Computed values

At the DFT (PBEsol) level, TiWO4 [I-4m2] shows a density of states within about 0.2 eV of the Fermi energy of 0.307 states/eV per atom, a G_VRH of 112.7 GPa, a VRH-averaged elastic modulus E of 283.9 GPa, an elastic constant C11 of 664.1 GPa, an elastic constant C12 of 105.5 GPa and an elastic constant C13 of 46.10 GPa.
According to DFT (PBE), Be3GaPBi2 [P-6m2] (at the lattice parameters of Be3InPBi2) has a density of states within about 0.2 eV of the Fermi energy of 0.377 states/eV per atom.
At the DFT (PBE) level, Zn2InAs [P63/mmc] (at a pressure of 2 GPa) shows a density of states within about 0.2 eV of the Fermi energy of 0.388 states/eV per atom.
At the RPBE level, NiSi [Pmmn] (+2.4% biaxial strain in the (100) plane) shows a density of states within about 0.2 eV of the Fermi energy of 0.270 states/eV per atom and a mean Fermi speed of 5.554 10⁵ m/s.
According to WC, SrHfP2 [R-3m] (at a pressure of 0.5 GPa) has a density of states within about 0.2 eV of the Fermi energy of 0.154 states/eV per atom and a mean Fermi speed of 5.970 10⁵ m/s.
At the PBE+D3(BJ) level, WReS4 [P-6m2] shows a density of states within about 0.2 eV of the Fermi energy of 0.587 states/eV per atom.
According to LAK, Zr2Mo3C3Sn2 [P3m1] (at a pressure of 12 GPa) has a density of states within about 0.2 eV of the Fermi energy of 0.551 states/eV per atom.
According to DFT (PBEsol), Fe2Co5Ni [P4/mmm] has a density of states within about 0.2 eV of the Fermi energy of 1.112 states/eV per atom, a spin polarization near the Fermi level of -61.58 % and a maximum site-projected spin moment of 2.351 μB.
At the r2SCAN+rVV10 level, TiTaGe2Si2 [F222] shows a density of states within about 0.2 eV of the Fermi energy of 0.268 states/eV per atom.
At the r2SCAN meta-GGA level, a nanosheet of ZrTe2 shows a density of states within about 0.2 eV of the Fermi energy of 0.171 states/eV per atom.
According to r2SCAN+D3(BJ), antifluorite Mg2Pb (+2% [110] uniaxial strain) has a density of states within about 0.2 eV of the Fermi energy of 0.044 states/eV per atom, a strain energy of 2.294 meV atom⁻¹ and a stress along the uniaxial loading direction (positive for tension) of 1.368 GPa.
According to WC, Ag2NiSn [Pmmn] has a density of states within about 0.2 eV of the Fermi energy of 0.412 states/eV per atom.
At the DFT (PBEsol) level, Ti4CN3 [Cmmm] ((001) biaxial strain, ε = -1%) shows a density of states within about 0.2 eV of the Fermi energy of 0.352 states/eV per atom, a strain energy of 3.858 meV atom⁻¹ and an average in-plane stress (tensile positive) of -6.410 GPa.
According to r2SCAN+rVV10, Si2C3 [R3m] (at a pressure of 3 GPa) has a density of states within about 0.2 eV of the Fermi energy of 0.127 states/eV per atom.
According to DFT (PBE), In2Pd3Ge [R-3m] has a density of states within about 0.2 eV of the Fermi energy of 0.462 states/eV per atom.
According to PBE+D3(BJ), MoReP2Cl2 [Cm] (-4.5% biaxial strain in the (100) plane, other dimensions held) has a density of states within about 0.2 eV of the Fermi energy of 0.462 states/eV per atom, a strain energy of 53.63 meV atom⁻¹ and an average in-plane stress (tensile positive) of -11.86 GPa.